DFT results

Calculations on an O atom (bonded to 1 In and 2 Zn; to 1 In and 3 Zn without the defect; 2.92 Å from the defect) at an O vacancy holding one H (charge +1; as H on metal; the missing O was bonded to 3 In and 1 Zn; nearest metals In at 2.1 Å, In at 2.3 Å, Zn at 2.3 Å, In at 2.4 Å and Zn at 3.2 Å) in amorphous 4:2:3 indium-gallium-zinc oxide with r2SCAN (remark: such values missed their lab check; a learned potential made the glass) yield a quadrupole coupling C_Q of ¹⁷O of 4.27 MHz and a field-gradient asymmetry η of 0.62.

With r2SCAN + a Boltzmann size-effect model, we obtain for BiLi [P4/mmm, tetragonal] (monocrystalline with (001) top facet, current flow in the plane of that facet and normal to [100], zero surface specularity) (remark: not checked against measurements; its bulk resistivity comes from a calculation that missed its lab check) a square-wire resistivity at 295 K (5 nm wide) of 16.0 μΩ cm, a square-wire resistivity at 295 K (10 nm wide) of 12.9 μΩ cm and a square-wire resistivity at 295 K (20 nm wide) of 11.4 μΩ cm.

With r2SCAN + Boltzmann transport, we obtain for CsCl-type RhAl(110) with one Rh adatom per surface cell (100 Å² surface supercell) (remark: this method missed its lab check on pure metals; a wider cell would probably scatter more) a diffuseness 1 - p of electron scattering (share of drift momentum lost, 0 if specular) of 0.185, an added resistivity times thickness per surface of a thick film (averaged over current directions) of 5.23 μΩ cm nm, an added resistivity times thickness per surface of a thick film (current along [001]) of 4.26 μΩ cm nm, an added resistivity times thickness per surface of a thick film (current along [1-10]) of 6.29 μΩ cm nm, a diffuse-scattering cross-section per defect of 8.3 Å² and a rise in resistivity times thickness over the clean surface's, scaled to one defect per nm² of 2.34 μΩ cm nm.

With harmonic transition-state theory on optB88-vdW//rev-vdW-DF2, we obtain for the dissociation of adsorbed HCOOH into adsorbed CHOH and O on Rh(211) (remark: the same calculation in rev-vdW-DF2 missed its lab check on barriers) a log10 of the forward rate constant in s⁻¹ (200 °C) of 2.4, a log10 of the forward rate constant in s⁻¹ (300 °C) of 4.0, a log10 of the forward rate constant in s⁻¹ (400 °C) of 5.2, a log10 of the backward rate constant in s⁻¹ (300 °C, per site at unit coverages) of 3.5 and a log10 of the reaction probability per collision from the gas (300 °C) of -3.4.

With rev-vdW-DF2, we obtain for the decomposition C2H5* → C2H4* + H* over Al-terminated γ-TiAl(110) (remark: this method missed its lab check) an activation barrier from the adsorbed reactant of 0.95 eV.

With r2SCAN, we obtain for polar orthorhombic (Pca21) ZrO2 with Sc on 6.25% of the cation sites and Nb on 6.25% of the cation sites (stress-free, one quasi-random Zr28Sc2Nb2O64 cell, uniform polarization reversal through the tetragonal structure) (remark: the same calculation in r2SCAN+rVV10 missed its lab check; real films switch at far lower fields) an intrinsic coercive field from the path's steepest slope (forward) of 9.3 MV/cm and an intrinsic coercive field from the path's steepest slope (backward) of 9.6 MV/cm.

With r2SCAN + Boltzmann transport with a constant mean free path, we obtain for Ga5Ca3 [Cmcm, orthorhombic] (structure optimized with r2SCAN, axes chosen so that c > b > a) (remark: this method missed its lab check; so anisotropic that a polycrystal's value can lie far from the mean) an ordinary weak-field Hall coefficient at 295 K (negative if electron-like) (field along a) of -1.60 ×10⁻¹⁰ m³/C, an ordinary weak-field Hall coefficient at 295 K (negative if electron-like) (field along b) of 8.20 ×10⁻¹⁰ m³/C, an ordinary weak-field Hall coefficient at 295 K (negative if electron-like) (field along c) of 7.01 ×10⁻¹⁰ m³/C and an ordinary weak-field Hall coefficient at 295 K (negative if electron-like) (averaged over directions) of 4.54 ×10⁻¹⁰ m³/C.

Calculations on a pair of neutral Sb and Hf atoms in vacuum (ΔE = E_pair − ΣE_atom, lowest electronic state identified) with scalar-relativistic PBE0 (remark: not checked against measurements) yield an interaction energy (0.9 Å apart) of 441.1 eV and an interaction energy (1 Å apart) of 281.0 eV.

With r2SCAN, we obtain for an O atom (bonded to 1 In and 3 Zn; 2.96 Å from the defect) at an O vacancy holding one H (charge +1; as H on metal; the missing O was bonded to 1 In, 1 Ga and 2 Zn; nearest metals Ga at 1.7 Å, In at 2.2 Å, Zn at 2.9 Å, Zn at 3.0 Å and Zn at 3.0 Å) in amorphous In-Ga-Zn oxide (In:Ga:Zn = 3:1:2) (remark: such values missed their lab check; a learned potential made the glass; includes a lasting rearrangement of the glass) a quadrupole coupling C_Q of ¹⁷O of 3.44 MHz and a field-gradient asymmetry η of 0.75.

Calculations on an O atom (neighbours Zn at 1.91 Å (which has 4 O), In at 2.05 Å (5 O), In at 2.07 Å (6 O), Zn at 2.44 Å (4 O); 2.58 Å from the defect) at an O vacancy holding two H (charge 0; as two H on metals; the missing O was bonded to 2 In, 1 Ga and 1 Zn; nearest metals Ga at 2.1 Å, In at 2.2 Å, Zn at 2.3 Å, In at 2.5 Å and Zn at 3.2 Å) in amorphous InGaZnO4 with HSE06 ΔSCF on r2SCAN geometries (remark: not checked against measurements; a learned potential made the glass) yield a core-level O 1s binding-energy shift (relative to its element's mean in the defect-free film) of -0.81 eV.

Calculations on gaseous Rh(C6H10O)(C5H5) (C6H10O has SMILES C=CCOCC=C) (from the crystal with space group P21/c, 4 formula units per primitive cell, hypothetical packing copied from the Co analogue) with rev-vdW-DF2 yield a dipole moment of 2.05 D and a mean Rh-C bond length of 2.197 Å.

Calculations on a pair of neutral In and Ta atoms in vacuum (ΔE = E_pair − ΣE_atom, lowest electronic state identified) with scalar-relativistic CCSD(T) (remark: not checked against measurements) yield an interaction energy (0.45 Å apart) of 5490.8 eV and an interaction energy (1 Å apart) of 268.2 eV.

With r2SCAN ΔSCF, we obtain for an O atom (of a hydroxyl; neighbours Ga at 1.96 Å (which has 4 O), In at 2.27 Å (6 O), In at 2.30 Å (6 O); H at 1.001 Å; 1.0 Å from the defect) at interstitial H (charge +1; as a hydroxyl; nearest metals Zn at 2.4 Å, In at 2.6 Å, Ga at 2.6 Å, In at 2.8 Å and In at 3.1 Å) in amorphous 5:1:3 indium-gallium-zinc oxide (remark: a learned potential made the glass; without the cell's charged background, about 0.2 eV higher per unit of positive charge) a core-level O 1s binding-energy shift (relative to its element's mean in the defect-free film) of 1.65 eV.

With RPBE, we obtain for Al_Zr-V_Zr pair in AlZr3 [Pm-3m, cubic] (remark: the same calculation in r2SCAN missed its lab check on diffusion in compounds) an effective formation energy (stoichiometric crystal at 300 °C) of 2.64 eV.

Calculations on *CNH → *CN + *H on the Al/Sc-terminated Al3Sc(111) facet with harmonic transition-state theory on rev-vdW-DF2 (remark: this method missed its lab check on barriers) yield a log10 of the forward rate constant in s⁻¹ (200 °C) of 5.2, a log10 of the forward rate constant in s⁻¹ (300 °C) of 6.8 and a log10 of the forward rate constant in s⁻¹ (400 °C) of 7.9.

With r2SCAN, we obtain for substitutional Sn on the W site at the maximum of the generalized stacking fault energy (GSFE) curve for 1/2[11-1] slip on the (112) plane in wolfram [Im-3m, cubic] (remark: not checked against measurements) a segregation energy (on the site nearest the fault plane, negative if bound) of -1.126 eV.

Calculations on C54 TiSi2(001) with one surface Ti vacancy per cell (157 Å² surface cell, with a the shortest axis and c the longest) with r2SCAN (remark: not checked against measurements; the bare face reconstructs in this cell) yield a fraction of reflected electrons that keep their in-plane wavevector of 0.38 and a fraction of electrons reflected into another band of 0.46.

With rev-vdW-DF2, we obtain for ring-C5 adsorbed on Ir(211) (ring-C5: a ring of bare carbon atoms) (remark: this method missed its lab check) a formation energy (against CH4(g) and H2(g)) of 8.99 eV.

With optB88-vdW//rev-vdW-DF2, we obtain for the reaction Ni(dmap)* + H* → Ni* + Hdmap* on Al/Ni-terminated NiAl(110) (Hdmap: 1-dimethylamino-2-propanol, dmap: 1-dimethylamino-2-propoxide) (remark: the same calculation in rev-vdW-DF2 missed its lab check) an activation barrier from the separately adsorbed reactants of 1.68 eV.

Calculations on a pair of neutral Na and Pt atoms in vacuum (for the lowest-energy unrestricted determinant found) with scalar-relativistic ωB97M-V (remark: unlike r2SCAN's) yield a net number of unpaired spins (0.7 Å apart) of 3.

Calculations on C_Se point defect in unsupported puckered 2D SnSe with rev-vdW-DF2 (remark: one charge is never the lowest in HSE06 (negative U); an unsure charge correction; such values missed their lab check) yield a transition level above valence band (-1/-2) of 0.65 eV, a transition level below conduction band (-1/-2) of 0.37 eV and a transition level relative to the vacuum level (-1/-2) of -3.89 eV.

With optB88-vdW//rev-vdW-DF2, we obtain for CHCHO(a) → HCO(a) + CH(a) on the copper (111) surface (remark: the same calculation in rev-vdW-DF2 missed its lab check) an activation barrier from the adsorbed reactant of 1.89 eV.

With transition-state theory on rev-vdW-DF2//r2SCAN+rVV10, we obtain for the reaction Ru(dmbd)(CO)3 → Ru(dmbd)(CO)2* + CO (Ru(dmbd)(CO)3 = tricarbonyl(2,3-dimethylbutadiene)ruthenium) on methylated amorphous SiO2 (a model of SiOCH), with 2.8 Si-CH3 and 1.4 OH per nm² (1.45 nm² cell, gas at 10 Pa) (remark: not checked against measurements; one patch of a glass that a learned potential made; the slab may have a lower form) a Arrhenius activation energy of desorption of the gaseous product (250 °C) of 0.27 eV and a log10 of the rate constant of desorption of the gaseous product in s⁻¹ (250 °C) of 12.8.

With PBEsol ΔSCF on r2SCAN+rVV10 geometries, we obtain for a surface Al atom (bonded to 6 Ru and 3 Al, and to O of the adsorbate; level with the adsorbate-free surface's top heavy atom) beside adsorbed atomic O on pristine RuAl(110) (surface coverage 1.00 nm⁻²) (remark: its lab check passed, but had no case like this; its calibration, in a metal, may not carry over) a core-level Al 2p3/2 binding energy (from the Fermi level, calibrated to one measured line) of 72.05 eV.

Calculations on an O atom (neighbours Ga at 1.77 Å (which has 3 O), Ga at 1.86 Å (4 O); 2.76 Å from the defect) at an O vacancy (charge +1; the missing O was bonded to 2 Ga and 1 Zn; nearest metals Ga at 1.9 Å, Zn at 2.0 Å, Ga at 2.2 Å, Ga at 3.7 Å and Zn at 3.9 Å) in amorphous 1:3:2 indium-gallium-zinc oxide with LAK on r2SCAN geometries (remark: a learned potential made the glass; this form is never the stable one in HSE06) yield a net s spin on the atom (in its PAW sphere) of 0.004 electrons and a net p spin on the atom (in its PAW sphere) of 0.054 electrons.

Calculations on the (2 2 -1) surface of MoSi2 (C11b structure, unreconstructed, vicinal to (110), second lowest-energy edge termination in PBEsol at midway chemical potentials, whose least coordinated atom is Si with 5 neighbours, stoichiometric) with RPBE on rescaled PBEsol geometries (remark: not checked against measurements) yield a work function of 4.16 eV.

Calculations on an aluminum-on-tin substitution (AlSn) in rutile stannic oxide [P4_2/mnm, tetragonal] (charge state -1, free-carrier scattering neglected, directionally averaged) with r2SCAN + T-matrix and Boltzmann transport (remark: this method missed its lab check on dopants that give free carriers; the defect's scattering is probably a little low) yield a threshold defect concentration (lowering the lattice thermal conductivity at 300 K by 10%) of 4.7e+19 cm⁻³ and a threshold defect concentration (lowering the lattice thermal conductivity at 300 K by 50%) of 6.8e+20 cm⁻³.

Calculations on a C atom (bonded to 3 H and C; one of 4 alike) of intact adsorbed SiH3(NiPr2) on bare Ru(0001) (coverage 0.99 per nm²) with RPBE ΔSCF on r2SCAN+rVV10 geometries (remark: not checked against measurements; at best metastable, as a reacted form is lower) yield a core-level C 1s binding-energy shift (relative to C bonded to 3 H and C in gaseous SiH3(NiPr2), after adding the adsorbate-free surface's work function) of -1.25 eV.

Calculations on a polar o-phase (Pca21) ZrO2 (101) film with 12 layers of metal ions and vacuum on both sides (polar c axis, OH⁻ groups added to the positive face and H⁺ ions to the negative face, 1 of each per 37 Å² surface cell) with r2SCAN+rVV10 (remark: not checked against measurements) yield a spacing between cation layers 7 and 8 (counted from the polarization's positive face) of 1.824 Å, a spacing between cation layers 8 and 9 (counted from the polarization's positive face) of 1.842 Å, a spacing between cation layers 9 and 10 (counted from the polarization's positive face) of 1.803 Å, a spacing between cation layers 10 and 11 (counted from the polarization's positive face) of 1.924 Å and a spacing between cation layers 11 and 12 (counted from the polarization's positive face) of 1.638 Å.

With r2SCAN+rVV10//rev-vdW-DF2, we obtain for loss of one H atom from adsorbed CH3C(CH2)NCHC to the surface, forming CH3C(CH)NCHC* and H*, on Si-terminated CoSi2(111) (remark: not checked against measurements) a reaction energy (each species adsorbed separately) of -0.43 eV.

Calculations on the gas-phase reaction MoCl5 + Si(OOH)(OSiH3)3 → Mo(OOSi(OSiH3)3)Cl4 + HCl (second reactant: a molecular model of a hydroperoxide; surface modeled: silica) with ωB97M-V//ωB97X-D3(BJ) (remark: another of the model's groups binds in the highest saddle, which may lie too low) yield a Eckart tunneling factor at the highest transition state (100 °C) of 1.4, a Eckart tunneling factor at the highest transition state (200 °C) of 1.2, a Eckart tunneling factor at the highest transition state (300 °C) of 1.2 and a Eckart tunneling factor at the highest transition state (400 °C) of 1.1.

With r2SCAN+rVV10, we obtain for a gain peak (mostly the Mo-N stretch of N bonded to Mo and Si) in the infrared difference spectrum (after less before, reacting groups only, field normal to the surface, 20 cm-1 line width) of the step N-MoCl4* + NH3 → N-MoCl3(NH2)* + HCl (earlier: MoCl5 binds at N-H and loses Cl as HCl; one surface proton had also moved) on β-phase Si3N4 (0001) surface with areal densities of 6.0 NH2/nm² and 6.0 NH/nm² (cell covering 1.5 square nanometres) (remark: not checked against measurements; the product may have lower forms) an infrared intensity gained (per cell, as that of one line of the same height) of 230 km/mol.